DFT results

We ran r²SCAN on a (10-11)-oriented Zr30NiIn4CBi18 surface [P31m] (no spin) and found that its specific surface energy is 1.19 J m-2.
When a (010)-oriented PbTi3O7 surface [P2_1/m] is calculated with r²SCAN, the specific surface energy is 0.77 J m-2.
We ran r²SCAN on a (001)-oriented K3Na3LiAl3Ge2O12 surface [P1] (remark: may be polar) and found that its specific surface energy is 0.97 J m-2.
When a (10-12)-oriented MgTa5N6 surface [P6_3/mmc] is calculated with r²SCAN (remark: perhaps lowered by a distortion), the specific surface energy is 2.61 J m-2.
When the (21-30) surface of NaCu3Zr2O6 [P63/mcm] is calculated with r²SCAN (remark: may be polar), the specific surface energy is 1.04 J m-2.
When the (113) surface of Er2NiRhSb2 [P-4m2] (no spin) is calculated with r2SCAN+rVV10, the specific surface energy is 1.53 J m-2.
We ran r2SCAN+U+rVV10 on a (100)-oriented Cu5Ga5O10N2 surface [P2/m] and found that its specific surface energy is 0.14 J m-2.
When a (310)-oriented Pd5Ge2 surface [C2/c] is calculated with r²SCAN, the specific surface energy is 1.27 J m-2.